Computed values

crystal	space group	case	theory	remark	result
trinickel silicide	Pm-3m, cubic	Fe_Si, rich limits set by the pure elements or spontaneous vacancies, ignoring other compounds	RPBE on r2SCAN geometries	not checked against measurements	heat of solution of bulk iron at the Ni-rich limit 0.03 eV; heat of solution of bulk iron at the Si-rich limit 1.73 eV
interstitially incorporated Y in amorphous TaB₂	-	relaxed from the largest voids, mean over sites	RPBE on r2SCAN geometries	not checked against measurements; a learned potential made the glass	E_sol (ref. bulk Y) 0.82 eV
tantalum hemicarbide	P-3m1, trigonal	Oᵢ, most stable site, O taken from H2O with release of H2	r2SCAN+rVV10 on rescaled r2SCAN geometries	not checked against measurements	solution energy E_sol excluding zero-point energy 0.10 eV; heat of solution with the ZPE correction calculated in r2SCAN -0.08 eV
zirconium disilicide	Cmcm, orthorhombic	Mg_Zr	r²SCAN	not checked against measurements	dissolution energy of Mg with elemental bulk Mg and Zr as reference states 2.85 eV
hafnium diboride	P6/mmm, hexagonal	Beᵢ	PBEsol on r2SCAN geometries	not checked against measurements; may not be converged with the cell's size; it pushes an atom of B off its site	dissolution energy of Be, referenced to bulk Be 6.50 eV
Nb₄N₃	I4/mmm, tetragonal	B at a vacancy trap on the N sublattice, the lowest of the inequivalent N sites, B next to 6 Nb, including the vacancy's formation, B taken from B2H6 with release of H2, removed N referred to the pure element	r2SCAN+rVV10 on rescaled r2SCAN geometries	not checked against measurements; a site further from the vacancy may bind it more	solution energy E_sol excluding zero-point energy 1.93 eV; heat of solution with the ZPE correction calculated in r2SCAN 1.62 eV
titanium carbide	Fm-3m, cubic	vanadium at an interstitial site	optB86b-vdW on r2SCAN geometries	not checked against measurements	dissolution energy of V, referenced to bulk V 6.77 eV
interstitially incorporated Ni in amorphous SrTiO₃	-	charge +3, Fermi level at mid-gap, mean over cells' lowest sites	DD-PBE0 on r2SCAN geometries	not checked against measurements; a learned potential made the glass	solution energy relative to a free Ni atom -2.62 eV